Calculated properties

## Bi2Cs3Rb3 in P3m1, (0001) plane strained biaxially by +0.8%
HSE results
computed bandgap: 0.27 eV